The reaction C5H7O2* + H2O → Hacac + OH* at a full inhibitor layer of acetylacetone (enol) (bound by Hacac + OH* → C5H7O2* + H2O; 2.5 per nm²) on disordered RuO₂ on Ru(0001) with an OH density of 3.8 nm⁻² (ruthenium native-oxide model) (surface cell area 1.57 nm², p = 10 Pa) was studied in transition-state theory on optB88-vdW//r2SCAN+rVV10 (remark: r2SCAN+rVV10 missed its lab check on layers' densities and losses; a higher saddle may lie on the way; a structure isn't fully relaxed; an unconfirmed saddle; its electronic state is in doubt; one patch of a glass that a learned potential made; the loss may only thin the layer; the saddle covers only an earlier part of the step), where its log10 of the net turnover frequency in s⁻¹ at 150 °C, neglecting competing reactions equals -1.7, its log10 of the net turnover frequency in s⁻¹ at 250 °C, neglecting competing reactions equals -0.5, its log10 of the net turnover frequency in s⁻¹ at 350 °C, neglecting competing reactions equals -0.1 and its log10 of the net turnover frequency in s⁻¹ at 450 °C, neglecting competing reactions equals 0.1. The reaction O-H* + RuCp2 → O-Ru(C5H5)* + CpH (RuCp2 = bis(cyclopentadienyl)ruthenium) on amorphous Si2N2O with 1.7 NH2, 3.4 OH and 3.4 NH per nm² (1.18 nm² cell, gas at 10 Pa) was studied in transition-state theory on HSE06-D3(BJ)//r2SCAN+rVV10 (remark: r2SCAN+rVV10 missed its lab check on sticking probabilities; its edge-sharing tetrahedra may be unusually reactive; one patch of a glass that a learned potential made; the product can fall back, so it assumes a further step that takes 1 s; the slab has a lower form), where its log10 of the net turnover frequency in s⁻¹ at 150 °C, neglecting competing reactions equals -22.0, its log10 of the net turnover frequency in s⁻¹ at 250 °C, neglecting competing reactions equals -16.8, its log10 of the net turnover frequency in s⁻¹ at 350 °C, neglecting competing reactions equals -13.6 and its log10 of the net turnover frequency in s⁻¹ at 450 °C, neglecting competing reactions equals -11.6. Within transition-state theory on rev-vdW-DF2//r2SCAN+rVV10, the reaction O-H* + Ru(C6H6)(chd) → O-Ru(C6H6)(chd·H)* (Ru(C6H6)(chd) = (benzene)(1,3-cyclohexadiene)ruthenium) on hydroxylated m-ZrO₂(1̄11), bridging OH coverage 4.5 nm⁻² (surface cell area 1.33 nm², p = 10 Pa) (remark: this method missed its lab check on sticking probabilities; a lower path may exist; the product can fall back, so it assumes a further step that takes 1 s; the saddle may be that of another motion; with estimated vibrations) is found to have a log10 of the net turnover frequency in s⁻¹ at 150 °C, neglecting competing reactions of -17.9, a log10 of the net turnover frequency in s⁻¹ at 250 °C, neglecting competing reactions of -17.4, a log10 of the net turnover frequency in s⁻¹ at 350 °C, neglecting competing reactions of -17.0 and a log10 of the net turnover frequency in s⁻¹ at 450 °C, neglecting competing reactions of -16.8. The reaction C3H7O* + H2O → iPrOH + OH* at a full inhibitor layer of isopropanol (bound by iPrOH + OH* → C3H7O* + H2O; 5.0 per nm²) on amorphous HfO₂ with 6.7 OH per 100 Å² of surface (surface cell area 1.19 nm², p = 10 Pa) was studied in transition-state theory on r2SCAN+rVV10 (remark: this method missed its lab check on layers' densities and losses; an unconfirmed saddle; one patch of a glass that a learned potential made; other bonds change too; the loss may only thin the layer; the product isn't quite the equation's; the top comes before the co-reactant splits; with estimated vibrations), where its log10 of the net turnover frequency in s⁻¹ at 150 °C, neglecting competing reactions equals 2.2, its log10 of the net turnover frequency in s⁻¹ at 250 °C, neglecting competing reactions equals 2.3, its log10 of the net turnover frequency in s⁻¹ at 350 °C, neglecting competing reactions equals 2.5 and its log10 of the net turnover frequency in s⁻¹ at 450 °C, neglecting competing reactions equals 2.7.